| Crystal | Symmetry | System | Method | Remark | Result | measured |
|---|---|---|---|---|---|---|
| Hf2NbC3 | C2/m | - | DFT (r2SCAN) | - | lattice constant a 5.612 Å; unit cell dimension b 3.239 Å; lattice parameter c 7.945 Å; density ρ 11.17 g/cm^3; average nearest-neighbor distance 2.283 Å; average nearest-neighbor distance around Nb (CN = 6) 2.265 Å | - |
| ScAgGeO4 | I-4, tetragonal | - | hybrid DFT (HSE06) | - | lattice constant a 5.280 Å; lattice parameter c 8.315 Å; density ρ 4.147 g/cm^3; average nearest-neighbor distance 1.878 Å | - |
| trigonal Se | - | - | r2SCAN+D3(BJ) | - | lattice constant a 4.325 Å; lattice parameter c 5.022 Å; density ρ 4.837 g/cm^3; average nearest-neighbor distance 2.383 Å; d$_{min}$(Se–any atom) 2.383 Å | a = 4.364, c = 4.959 Å (trigonal (A8)), density = 4.79 g/cm³ (metallic, 298 K) |
| Ca$_{3}$AsClBr$_{2}$ | P4/mmm | - | DFT (r2SCAN) | - | lattice constant a 5.828 Å; lattice parameter c 5.939 Å; density ρ 3.214 g/cm^3; average nearest-neighbor distance 2.914 Å | - |
| Y$_{2}$SiTe | C2/m | - | DFT (r2SCAN) | - | lattice constant a 6.031 Å; unit cell dimension b 6.032 Å; lattice parameter c 5.994 Å; density ρ 5.079 g/cm^3; average nearest-neighbor distance 2.997 Å; average nearest-neighbor distance around Te (CN = 6) 3.010 Å | - |
| ZrCo$_{2}$Ge$_{2}$ | I4/mmm | +1.6% biaxial strain in the (110) plane | DFT (r2SCAN) | - | lattice constant a 3.806 Å; lattice parameter c 10.14 Å; density ρ 8.015 g/cm^3; average nearest-neighbor distance 2.427 Å; shortest bond length from Zr to its first coordination sphere 2.931 Å; longest Zr bond length in the first coordination shell 3.170 Å | - |
| SeTe$_{2}$ | P1 | -1% biaxial strain in the (001) plane | HSE06+D3 | - | lattice constant a 4.477 Å; unit cell dimension b 7.028 Å; lattice parameter c 7.124 Å; density ρ 5.806 g/cm^3; average nearest-neighbor distance 2.621 Å; shortest bond length from Se to its first coordination sphere 2.583 Å | - |
| Zr2Se | P63/mmc | - | DFT (r2SCAN) | - | lattice constant a 3.510 Å; lattice parameter c 12.34 Å; density ρ 6.597 g/cm^3; average nearest-neighbor distance 2.775 Å | - |
| InZn$_{2}$YMg | F222 | - | DFT (r2SCAN) | - | lattice constant a 6.004 Å; unit cell dimension b 6.035 Å; lattice parameter c 11.48 Å; density ρ 5.730 g/cm^3; average nearest-neighbor distance 2.674 Å; average nearest-neighbor distance around Y (CN = 16) 3.402 Å | - |
| Ag2In2SeTe3 | C2 | - | hybrid DFT (HSE06) | - | lattice constant a 14.06 Å; unit cell dimension b 6.466 Å; lattice parameter c 6.420 Å; density ρ 5.766 g/cm^3; average nearest-neighbor distance 2.710 Å; conventional unit cell angle β 116.5 degrees | - |
| ordered Rb$_{0.5}$Li$_{0.5}$Br | Immm | at 1.5 GPa | DFT (r2SCAN) | - | lattice constant a 4.194 Å; unit cell dimension b 7.300 Å; lattice parameter c 15.30 Å; density ρ 3.576 g/cm^3; average nearest-neighbor distance 2.696 Å; shortest bond length from Br to its first coordination sphere 2.454 Å | - |
| ordered AlAs$_{0.75}$Sb$_{0.25}$ | Pmm2 | at 4.5 GPa | DFT (r2SCAN) | - | lattice constant a 4.025 Å; unit cell dimension b 8.062 Å; lattice parameter c 5.685 Å; density ρ 4.091 g/cm^3; average nearest-neighbor distance 2.441 Å; shortest bond length from Sb to its first coordination sphere 2.575 Å | - |
| ordered In$_{0.25}$Ga$_{0.75}$P | Pm | - | hybrid DFT (HSE06) | - | lattice constant a 6.472 Å; unit cell dimension b 3.925 Å; lattice parameter c 6.821 Å; density ρ 4.292 g/cm^3; average nearest-neighbor distance 2.384 Å; conventional unit cell angle β 90.01 degrees | - |
| Ge2SeS | Pmc21 | - | r2SCAN+rVV10 | - | lattice constant a 3.706 Å; unit cell dimension b 4.494 Å; lattice parameter c 10.75 Å; density ρ 4.751 g/cm^3; average nearest-neighbor distance 2.455 Å | - |
| Zr3AgZn2 | P4/mmm | - | DFT (PBEsol) | doubtful: the cells may differ in a second way, such as a distortion that only some of them made, so their differences needn't come from the stated change | lattice constant a 3.086 Å; lattice parameter c 11.51 Å; average nearest-neighbor distance 2.877 Å | - |
| AgAuTa | P4/nmm | - | DFT (PBEsol) | - | lattice constant a 2.847 Å; lattice parameter c 12.58 Å; density ρ 15.82 g/cm^3; average nearest-neighbor distance 2.847 Å | - |